Mn₅Ir₄ (space group No. 139), under 3 GPa pressure; r2SCAN meta-GGA (remark: not the ground state); DOS within ~0.2 eV of EF: 0.747 states/eV per atom; spin polarization near the Fermi level: 41.98 %; largest atomic spin magnetic moment: 2.943 Bohr magnetons